Calculated properties

Within LAK on r²SCAN geometries, an In atom (with a share of the trapped electrons; neighbours O at 2.16, 2.25, 2.30 and 2.39 Å; nearest metal In at 3.04 Å; 5.12 Å from the defect) at an O vacancy holding one H (charge -1; as H on metal; the missing O was bonded to 1 In, 1 Ga and 1 Zn; nearest metals Ga at 1.8 Å, Zn at 2.1 Å, In at 2.3 Å, Zn at 2.9 Å and Zn at 3.2 Å) in amorphous InGaZnO4 of low density (5.24 g/cm³) (remark: such values missed their lab check, which had only other elements; a learned potential made the glass; it may ionize in a larger cell; metals trap two of the electrons, and in HSE06 such forms are almost never as stable as charge +1) is found to have a ¹¹⁵In quadrupole coupling C_Q (eQV_zz/h) of -207 MHz and an asymmetry parameter η of the electric field gradient tensor of 0.37. Within PBE0-D3(BJ), the gas-phase reaction YCl2(NH2) → YCl2 + NH2 is found to have an initial-state Y-N bond length for the ligand that is lost of 2.097 Å, a total Wiberg-Mayer bond order to the dissociating ligand of 1.07, an inverse compliance constant of the breaking bond of 269 N/m, a Bader fragment charge of the leaving ligand before dissociation of -0.65 e and a D$_{e}$ to unrelaxed fragments of 424 kJ mol⁻¹. the product complex of the gas-phase protolysis MoCp(CO)2(NO) + CH3OH → Mo(CH3O)(CO)2(NO) + CpH (singlet) was studied in PBE0-D3(BJ)//ωB97X-D3(BJ) (remark: not checked against measurements), where its enthalpy change from the free reactants at 298 K equals 73.7 kJ mol⁻¹. the aqueous conversion of [RuF3(OH)(H2O)2] (octahedral, triplet) to [RuF3(OH)(H2O)2] (octahedral, singlet) was studied in PBE0-D3(BJ)/SMD//B3LYP-D4 with no outer waters (remark: not checked against measurements), where its ΔG°(25 °C) equals 84.4 kJ mol⁻¹. Within RPBE//r²SCAN+rVV10, the reaction SrH* + F* → Sr vacancy + SrHF(g) at a top Sr atom (originally bonded to 7 F) on SrF2(111) (1.29 nm² cell) (remark: not checked against measurements) is found to have an energy to desorb the etch product of 4.89 eV. Within r²SCAN+rVV10//rev-vdW-DF2, the reaction MoCp2* + O* → Mo(Cp)* + cyclo[CH(O)CHCHCHCH]* on Mo(111) (remark: this method puts whole depositions too far uphill) is found to have a ΔE$_{rxn}$ (species adsorbed separately) of 0.83 eV. Within CCSD(T)//PBE0-D3(BJ), the gas-phase reaction SiH3(OiPr) → SiH2(OiPr) + H is found to have a bond dissociation enthalpy, ΔH_298 of 386.4 kJ mol⁻¹. interstitial H at the coincidence interface of Si-terminated CoSi2(111) with Ti(0001) (one solute atom per 0.86 nm², matched at 7:12 surface cells, rotated by 10.9°, Ti strained by -2.2% and -2.2%) was studied in GGA-PBEsol (remark: not checked against measurements; an idealized interface, with no sites tried inside the Ti; the partner has distorted; the interface was relaxed in a higher electronic state), where its E$_{seg}$,min (bulk interstitial reference in CoSi$_{2}$, negative = bound) equals -1.64 eV. the reaction CH2CN* + O* → CHCN* + OH* on Ni(111) was studied in r²SCAN+rVV10//rev-vdW-DF2 (remark: not checked against measurements), where its ΔE$_{rxn}$ (species adsorbed separately) equals 0.19 eV. Within PBEsol ΔSCF on r²SCAN+rVV10 geometries, a C atom (bonded to H and 2 C, and to Ti of the surface; C-C 1.36 to 1.48 Å, C-surface Ti 2.74 Å; one of 2 alike) of intact adsorbed pyridine on bare, unpassivated (100) TiN (coverage 0.86 × 10¹⁴ cm⁻²) (remark: not checked against measurements) is found to have a core-level C 1s binding-energy shift (relative to C bonded to H and 2 C in gaseous pyridine, 1.39 and 1.39 Å from its heavy neighbours, after adding the adsorbate-free surface's work function) of -3.44 eV. The reaction O-H* + IMe → O* and (IMe·H)* (IMe = 1,3-dimethylimidazol-2-ylidene) on methylated amorphous SiO2 (a model of SiOCH), with 2.8 Si-CH3 and 1.4 OH per nm² (1.45 nm² cell, gas at 10 Pa) was studied in transition-state theory on HSE06-D3(BJ)//r²SCAN+rVV10 (remark: r2SCAN+rVV10 missed its lab check on sticking probabilities; one patch of a glass that a learned potential made; the product can fall back, so it assumes a further step that takes 1 s; the slab may have a lower form), where its log10 of the net rate per site in s⁻¹ at 150 °C, ignoring competing reactions equals 0.7, its log10 of the net rate per site in s⁻¹ at 250 °C, ignoring competing reactions equals -1.1, its log10 of the net rate per site in s⁻¹ at 350 °C, ignoring competing reactions equals -3.1 and its log10 of the net rate per site in s⁻¹ at 450 °C, ignoring competing reactions equals -4.6. AlH2(EtCp) adsorbed on Al/Co-terminated CoAl(110) was studied in rev-vdW-DF2 (remark: some starts fell apart, so it may be short-lived), where its ZPE change on adsorption equals -0.04 eV, its Bader charge on the adsorbate (net) equals -0.61 e, its ΔWF on adsorption, 0.91 nm² per adsorbate equals -0.84 eV and its top harmonic vibrational frequency of the adsorbed species equals 3037 cm⁻¹. Within TASK on r²SCAN geometries, In$_{2}$O$_{3}$ (Ia-3) doped on O sites at an atomic ratio H/(H + O) = 4.17% (1.9×10²¹ cm⁻³) (neutral dopants on a regular lattice, r2SCAN cell of the dopant-free crystal, SOC off) (remark: not checked against measurements) is found to have a number of free electrons per dopant atom of 1. Within HSE, the Mn$_{\mathrm{i}}$ defect in 4H-silicon carbide (4H polytype, charge state +1) is found to have a Mn–Si distance to the 3 nearest Si neighbors of 2.09 Å, a stretching force constant between manganese and each of its 3 nearest silicon atoms of 14.1 eV/Å², a Mn–C distance to the 3 nearest C neighbors of 2.15 Å, a stretching force constant between manganese and each of its 3 nearest carbon atoms of 8.2 eV/Å², a distance from Mn to each of its 4th through 6th closest C neighbors of 2.21 Å and a k$_{stretch}$(Mn–C) for the 4th–6th nearest C of 5.2 eV/Å². an isolated system of one neutral iron atom and one neutral cadmium atom (lowest state found, a positive value means Cd is the positive end of the dipole) was studied in scalar-relativistic r²SCAN, where its dipole moment at a separation of 0.7 Å equals -0.11 D, its dipole moment at a separation of 0.8 Å equals -0.12 D, its dipole moment at a separation of 0.9 Å equals 0.27 D, its dipole moment at a separation of 1 Å equals 0.40 D, its dipole moment at a separation of 1.1 Å equals 0.09 D and its dipole moment at a separation of 1.2 Å equals -0.54 D. Within HSE06 ΔSCF on r²SCAN geometries, the (Te$_{\mathrm{Si}}$–Cl$_{\mathrm{i}}$) defect complex in silicon-I (charge +1, atom: Te with 6 Si at 2.54 to 3.04 Å and 1 Cl at 2.73 Å, part of the defect) (remark: such values missed their lab check, which had only other elements; one k-point can split like atoms by about 0.3 eV) is found to have a Te 3d BE shift referenced to the tellurium-on-silicon defect with charge +2 of -1.39 eV. interstitial O in a stack of amorphous Al2O3 between TaN(001) electrodes with 4.8 more O per nm² (2.0 Å from the electrode's outer plane at interface 2, 8.0×10¹³ per cm²) was studied in GGA-PBEsol (remark: one site in one model; the defect moves or rebonds away from this site), where its Bader charge transfer from defect to electrode, in electrons gained by the electrode equals -0.73 and its net Bader charge of the O atom equals -1.14 e. Within r²SCAN+rVV10//rev-vdW-DF2, the reaction CH3OH* → CH3O* + H* on Rh(111) precovered with 6.0 CO per nm² (1.01 nm² cell) (remark: not checked against measurements; the slab's lower magnetic state isn't used) is found to have a ΔE$_{rxn}$ (species adsorbed separately) of -0.04 eV. An O atom (bonded to 2 Ga and 1 Zn; 3.46 Å from the defect) at an O vacancy holding one H (charge -1; as H on metal; the missing O was bonded to 3 Ga; nearest metals Ga at 1.4 Å, In at 2.1 Å, Zn at 2.4 Å, Ga at 3.3 Å and Ga at 3.4 Å) in amorphous phase of In-Ga-Zn-O with 1:3:2 cation stoichiometry was studied in r²SCAN (remark: such values missed their lab check; a learned potential made the glass; metals trap two of the electrons, and in HSE06 such forms are almost never as stable as charge +1), where its ¹⁷O NMR quadrupolar coupling parameter C_Q equals 5.62 MHz and its asymmetry parameter η of the electric field gradient tensor equals 0.74. Within rev-vdW-DF2, the loss of one H atom from adsorbed CHCHCCHCHC to the Ru(10-11) surface, leaving CCHCHCCHC* and H* is found to have a transition-state C–H bond length for the bond being broken of 1.54 Å, an imaginary frequency of the transition state (magnitude, rigid slab) of 865 cm⁻¹, a net Bader charge of the adsorbate at the transition state of -1.42 e and an E$_{ZPE}$(TS) − E$_{ZPE}$(IS) of -0.13 eV. Within HSE, the La$_{\mathrm{Zr}}$ defect in ordered Hf$_{0.5}$Zr$_{0.5}$O$_{2}$ (space group Pc, No. 7) (polar orthorhombic phase, Hf and Zr in alternate (001) planes, charge +1, spin 1, about C1 symmetry, nucleus: La with 8 O at 2.29 to 3.00 Å, part of the defect, 4.72 Å from the atom with the most spin) (remark: a lower, rearranged state exists; the defect's images may have set the spin's place; the isotropic part lacks core polarization) is found to have a principal ¹³⁹La hyperfine coupling of smallest magnitude of 34.6 MHz, a middle eigenvalue of the ¹³⁹La hyperfine interaction tensor (ordered by absolute value) of 58.9 MHz and a lanthanum-139 principal hyperfine constant A$_{zz}$ (largest in magnitude) of 113 MHz. an interstitial H2 molecule in amorphous In-Ga-Zn oxide (In:Ga:Zn = 3:1:2) (mean over sites beside voids) was studied in HISS + transition-state theory with r²SCAN prefactors (remark: a learned potential made the glass; not checked against measurements), where its log10 of the per-second rate, lowest barrier, for H$_{2}$ → metal-site H + hydroxyl at charge 0 and 100 °C equals 3.7, its log10 of the per-second rate, lowest barrier, for H$_{2}$ → metal-site H + hydroxyl at charge 0 and 250 °C equals 6.0 and its log10 of the per-second rate, lowest barrier, for H$_{2}$ → metal-site H + hydroxyl at charge 0 and 400 °C equals 7.3. oxidative attack by aqueous H$_{2}$O$_{2}$ on the Ge–H bond of the Ge model cluster GeH(GeH$_{3}$)$_{2}$-H (4 extra explicit waters, c(etchant) = 1 mol/L, oxidation in one step) was studied in ωB97M-V/SMD//B3LYP-D4 (remark: this method missed its lab check; B3LYP-D4 and ωB97M-V disagree, so the saddle may be misplaced; probably too high, as this functional overestimates saddles with a long O-O bond; ωB97M-V's barriers for Ge and SiGe are far above those from measured etch rates), where its gas-phase electronic energy component of the Gibbs free energy of activation at 25 °C equals 114.9 kJ mol⁻¹, its continuum solvation component of the Gibbs free energy barrier at 25 °C equals 2.4 kJ mol⁻¹, its zero-point vibrational energy (ZPVE) contribution to the Gibbs energy of activation at 25 °C equals -7.2 kJ mol⁻¹, its thermal contribution to the activation enthalpy (excluding zero-point energy) at 25 °C equals 3.1 kJ mol⁻¹ and its −TΔS‡ at 25 °C equals 44.7 kJ mol⁻¹. Within HISS, vanadium on the Si site in beta-silicon nitride (net magnetization 2 μB (q = -1), 3 μB (q = -2)) (remark: such values missed their lab check) is found to have a photon energy of vertical emission on electron capture at charge -1, if radiative of 0.34 eV, a vertical optical transition energy for electron ionization at q = -2 of 1.96 eV, a vertical emission energy for radiative hole capture at charge state -2 of 4.67 eV and a vertical optical ionization energy, hole to the valence band, initial charge state -1 of 6.29 eV.